formula, case, functional, remark, decadic logarithm of the barrier-crossing frequency per vacant site in s⁻¹ from the gas at 1 Torr and 25 °C, decadic logarithm of the barrier-crossing frequency per vacant site in s⁻¹ from the gas at 1 Torr and 250 °C, decadic logarithm of the barrier-crossing frequency per vacant site in s⁻¹ from the gas at 1 Torr and 600 °C, "log10 k (k in s⁻¹, reaction from the adsorbed state, 25 °C)", "log10 k (k in s⁻¹, reaction from the adsorbed state, 250 °C)", "log10 k (k in s⁻¹, reaction from the adsorbed state, 600 °C)"
H-terminated Ge(100)-(2×1) (one H per dimer atom), "etch step (*Ge)2(*GeH)Ge(OH) + H2O(g) → (*Ge)2Ge(OH)2 + *GeH2 (H2O breaking the Ge-Ge dimer bond), periodic slab with a lateral area of 1.28 nm²", transition-state theory on HSE06-D3(BJ)//r2SCAN+rVV10, r2SCAN+rVV10 missed its lab check on barriers, -12.8, -6.3, -2.8, -9.9, -0.6, 4.3